Simulation summary

At the HSE06 hybrid DFT level, a Ge atom occupying a P lattice site in orthorhombic In₄NPAs₂ in Pmm2 (1 in 4) shows a calculated gap between filled and empty levels of 0.000 eV.
According to HSE06 hybrid DFT, a Si atom occupying a Bi lattice site (site 2 of 3) in nevskite (BiSe) (5.56% Si) (remark: doubtful: a missing or small moment may come from starting with too little spin, or none) has a net spin moment of the cell of 0.000 μB and a largest spin moment on one atom of 0.000 μB.
At the DFT-LDA level, a W atom occupying a Cr lattice site in orthorhombic Cr-Fe-Ir compound CrFeIr₂ in Pmm2 (1 in 8) (remark: doubtful: it includes the strain energy of another functional's geometry) shows a substitution energy of 4.15 eV.
At the DFT (PBEsol) level, a (001) slab of tetragonal Sr-Zn compound Sr₄Zn in I4/m (8.0 Å film) shows a density of states within about 0.2 eV of the Fermi level of 1.384 states/eV per atom.